Task: estimate the ωB97X-D3(BJ) result for gaseous SiMe2(SiH3)⁻ (singlet, anion of: dimethyl(silyl)silicon).
Answer: q_Hirshfeld(central Si) -0.21 e, Hirshfeld charge on each CH3 ligand -0.24 e and Hirshfeld group charge q(silyl) -0.31 e

Task: estimate the ωB97X-D3(BJ) result for gaseous Si(SiCl3)Cl⁻ (doublet, anion of: chloro(trichlorosilyl)silicon).
Answer: q_Hirshfeld(central Si) -0.25 e, Hirshfeld charge on the trichlorosilyl ligand -0.47 e, q_Hirshfeld(terminal Cl on central Si) -0.28 e, Hirshfeld spin population on the central Si atom 0.72, Hirshfeld spin population on the trichlorosilyl ligand 0.20 and Hirshfeld Nα − Nβ for the terminal Cl on the central Si 0.08